Simulation summary

Formula & Case & Theory & Remark & Result \\
\hline
amorphous Ga-Zn oxide (Ga:Zn = 1:5) & Zn atom (neighbours O at 1.91, 1.95 and 2.02 Å; H at 1.78 Å; nearest metal Zn at 2.95 Å; 1.78 Å from the defect) at an O vacancy holding two H (charge 0; as two H on metals; the missing O was bonded to 4 Zn; nearest metals Zn at 1.6 Å, Zn at 2.1 Å, Zn at 2.1 Å, Zn at 2.7 Å and Zn at 3.5 Å) & LAK ΔSCF on r2SCAN geometries & not checked against measurements; a learned potential made the glass; includes a lasting rearrangement of the glass & Zn 2p binding energy relative to the average for zinc in the defect-free film 0.24 eV \\
amorphous SiO2 on amorphous InGaZnO4 (model 2) & Zn atom (bonded to 4 O at 1.90 to 2.09 Å; 3.2 Å from the defect's centre; 1.8 Å into the amorphous InGaZnO4 from the interface) at an O vacancy with added F (charge +1; 4.0 Å into the amorphous InGaZnO4 from the interface) in a stack & PBEsol ΔSCF on HSE06 geometries & atoms' shifts narrowly missed their lab check; one small model of the interface; includes a wider rearrangement of the stack; atoms move off their sites & Zn 2p core-level shift with respect to the mean binding energy in the interior of a-InGaZnO4 without the defect 0.43 eV; initial-state contribution to the Zn 2p core-level shift relative to the mean line position inside defect-free amorphous InGaZnO4 0.27 eV; Zn 2p final-state shift, referenced to the mean peak position in the interior of the pristine amorphous InGaZnO4 0.16 eV \\